Computed values

Q: What does HSE give for substitutional Fe on the In site (FeIn) in ZB indium phosphide (charge -1, spin 2, about D2d symmetry, nucleus: In with 4 P at 2.56 Å, 8.34 Å from the atom with the most spin, mean of 8 alike) (remark: the isotropic part lacks core polarization)?
A: The ¹¹⁵In hyperfine A-tensor eigenvalue with the smallest absolute value is 1.73 MHz, the A(¹¹⁵In) principal value (second largest in magnitude) is 1.73 MHz and the A(¹¹⁵In) principal value (largest in magnitude) is 2.02 MHz.

Task: estimate the HSE06//r2SCAN+rVV10 result for the removal of one surface atom as SiH(g) on initially bare 4H-SiC(11-20), after adsorbing 11.2 H per nm² (1.07 nm² cell) (remark: not checked against measurements; an upper bound).
Answer: energy cost of removal at the easiest site found, with any ligands abstracted from the surface 9.52 eV